DFT results

Compound & Symmetry & Functional & Bulk modulus [GPa] \\
\hline
monoclinic VWSb4 & Cm & PET-OMAD-S (machine-learned potential) & 110 \\